Computed values

r²SCAN+U+rVV10 gives rutile molybdenum dioxide a magnetic moment of 0.7 μB/atom.
r2SCAN meta-GGA predicts that the Ti3Zn3C (311) surface in Fd-3m has a γ_surf of 2.2 J/m².
r2SCAN meta-GGA gives BaCaGaF7 in P21/c a V/N of 14 Å3/atom.
r2SCAN meta-GGA gives Sr7Au3 in P63mc a magnetic moment of 0.0 μB/atom.